{"compound": "HfSnS4", "space_group": "P-3m1", "method": "r²SCAN+D3(BJ)", "calculated widest gap near the Fermi level [eV]": 1.456, "calculated gap between filled and empty levels [eV]": 1.456}
{"compound": "In3GaAl3P7", "space_group": "R3m", "system": "Hg_In center (site 1 of 3), site fraction 1/9", "method": "optB88-vdW", "calculated widest gap near the Fermi level [eV]": 0.805, "calculated gap between filled and empty levels [eV]": 0.000}
{"compound": "AgNO3", "space_group": "P21212", "system": "Cd substituting for Ag, 1 in 8", "method": "DFT-HSE06", "calculated widest gap near the Fermi level [eV]": 3.384, "calculated gap between filled and empty levels [eV]": 0.000}
{"compound": "Ca6SnO8", "space_group": "Fm-3m", "system": "Bi_Sn center, site fraction 1/4", "method": "DFT-PBEsol", "calculated widest gap near the Fermi level [eV]": 1.839, "calculated gap between filled and empty levels [eV]": 0.134}
{"compound": "Ba2LaTaO6", "space_group": "R-3", "system": "Hf_Ba center, doped with 25% hafnium", "method": "vdW-DF", "calculated widest gap near the Fermi level [eV]": 2.877, "calculated gap between filled and empty levels [eV]": 0.528}
{"compound": "SrTiO3", "space_group": "R-3c", "system": "Ba_Sr center, site fraction 1/8", "method": "DFT (LDA)", "calculated widest gap near the Fermi level [eV]": 1.866, "calculated gap between filled and empty levels [eV]": 1.866, "experiment": "undoped SrTiO3 (Pm-3m): band gap = 3.2 eV (bulk)"}
{"compound": "ZrVAt6", "space_group": "P-31m", "method": "HSE06+D3(BJ)", "calculated widest gap near the Fermi level [eV]": 1.560, "calculated gap between filled and empty levels [eV]": 1.560, "largest spin moment on one atom [μB]": 2.614}
{"compound": "CoI3", "space_group": "C2/m", "system": "Cl_I center (site 1 of 2), site fraction 1/24", "method": "DFT-HSE06", "calculated widest gap near the Fermi level [eV]": 1.632, "calculated gap between filled and empty levels [eV]": 1.632}
{"compound": "InAl2BP4", "space_group": "Pm", "system": "In_B^{0} center, periodic cell with 32 atoms", "method": "evGW0@PBEsol", "calculated widest gap near the Fermi level [eV]": 1.549, "calculated gap between filled and empty levels [eV]": 1.549}
{"compound": "BaP10", "space_group": "Cmc21", "system": "Pb substituting for P (site 6 of 8), 1 in 60", "method": "DFT-r2SCAN", "calculated widest gap near the Fermi level [eV]": 0.862, "calculated gap between filled and empty levels [eV]": 0.000}
{"compound": "Mg2NiO4", "space_group": "Imma", "method": "evGW0@r²SCAN", "calculated widest gap near the Fermi level [eV]": 2.761, "calculated gap between filled and empty levels [eV]": 2.761}
{"compound": "ScI3", "system": "Ti substituting for Sc in a sheet, 1 in 8", "method": "DFT-r2SCAN", "remark": "doubtful", "calculated widest gap near the Fermi level [eV]": 1.027}
{"compound": "MgCdZnSe3", "space_group": "P3m1", "system": "Ga substituting for Zn (site 2 of 2), 1 in 6", "method": "DFT-r2SCAN", "remark": "doubtful: the moment doesn't fit the electron count, so bands are partly filled on this k-mesh", "calculated widest gap near the Fermi level [eV]": 1.038, "calculated gap between filled and empty levels [eV]": 0.000}
{"compound": "Pb6SSeTe4", "space_group": "P1", "system": "v_Te^{0} center (site 3 of 4), periodic cell with 36 atoms", "method": "DFT-HSE06", "calculated widest gap near the Fermi level [eV]": 0.476, "calculated gap between filled and empty levels [eV]": 0.476}
{"compound": "stannite Cu2CdSnS4", "space_group": "I-42m", "method": "DFT-HSE06", "calculated widest gap near the Fermi level [eV]": 1.121, "calculated gap between filled and empty levels [eV]": 1.121, "experiment": "band gap = 1.39 eV (tetragonal)"}
{"compound": "CrN2", "space_group": "P-6m2", "method": "DFT (LDA)", "calculated widest gap near the Fermi level [eV]": 0.628, "calculated gap between filled and empty levels [eV]": 0.628}